Simulation summary

With GGA-PBEsol, we obtain for monoclinic Al₆AsP₂Sb₃(010) surface (space group Cm) (18.6 Å thick film) a VBM depth below vacuum of 4.75 eV. With GGA-PBEsol, we obtain for tetragonal zircon bismuth orthovanadate(110) surface (space group I4₁/amd) (7.7 Å thick film) a VBM depth below vacuum of 7.48 eV. Calculations on an ultrathin sheet of GeSb₄Se₈Sn with GGA-PBEsol (remark: doubtful) yield a VBM depth below vacuum of 5.44 eV. With HSE06@PBE, we obtain for α-cristobalite silicon dioxide(100) surface (10.1 Å thick film) a VBM depth below vacuum of 8.38 eV. When SiO2 (amorphous) is measured, the ionisation energy is 9.4 eV. With r²SCAN, we obtain for monoclinic Al₂N₅Sc₃(110) surface (space group C2/m) (11.6 Å thick film) a VBM depth below vacuum of 4.76 eV. With GGA-PBEsol, we obtain for the (100) surface of K2PtH4 (space group I4/mmm) (5.7 Å film) a VBM depth below vacuum of 4.82 eV. Calculations on a sheet of Sb2SeTe2 (space group R3m) (1 layer) with PBE+D3 (remark: doubtful) yield a VBM depth below vacuum of 4.86 eV. With PBEsol+D3(BJ), we obtain for an ultrathin sheet of portlandite (CaH₂O₂) (2L) a VBM depth below vacuum of 4.77 eV.